Computed values

Crystal, Space group, Case, Theory, E_form [eV]
SrY2Te4, I-42d, "neutral Y vacancy, Y-rich", r²SCAN+rVV10, 5.79
La₂Pd₂S, "P3̄m1, no. 164", "neutral V_S center, S-rich", r²SCAN, 4.78